Calculated properties

BaAg2SiSe4 in I222, no. 23 / r²SCAN+rVV10 and r²SCAN / elastic constant C44 15.2 GPa / elastic constant C55 16.6 GPa / elastic constant C66 25.1 GPa
RbBi(SCN)4 in P21212, no. 18 / r2SCAN / elastic constant C11 17.7 GPa / elastic constant C12 10.5 GPa / elastic constant C13 5.7 GPa / elastic constant C22 41.2 GPa / elastic constant C23 0.4 GPa / elastic constant C33 21.9 GPa
HgGa4As4Se in R3m / r²SCAN+rVV10 and r²SCAN / elastic constant C11 125 GPa / elastic constant C12 40.7 GPa / elastic constant C13 37.8 GPa / elastic constant C33 150 GPa / elastic constant C44 32.6 GPa / elastic constant C14 -11.2 GPa
Bi2GeO5 in Cmc21, no. 36 / r2SCAN / elastic constant C11 136 GPa / elastic constant C12 64.1 GPa / elastic constant C13 34.0 GPa / elastic constant C22 127 GPa / elastic constant C23 18.2 GPa / elastic constant C33 119 GPa
SnI2O6F2 in P21, no. 4 / r²SCAN+rVV10 and r²SCAN / elastic constant C44 15.5 GPa / elastic constant C55 44.7 GPa / elastic constant C66 13.0 GPa / elastic constant C15 -0.1 GPa / elastic constant C25 -3.9 GPa / elastic constant C35 20.8 GPa
BaSrMgTeO6 in F-43m, no. 216 / r2SCAN / elastic constant C11 221 GPa / elastic constant C12 85.4 GPa / elastic constant C44 101 GPa
PtGeS in Pca21, no. 29 / r2SCAN / elastic constant C44 70.5 GPa / elastic constant C55 69.7 GPa / elastic constant C66 71.5 GPa
half-Heusler YAuSn in F-43m / r2SCAN / elastic constant C11 144 GPa / elastic constant C12 62.0 GPa / elastic constant C44 49.9 GPa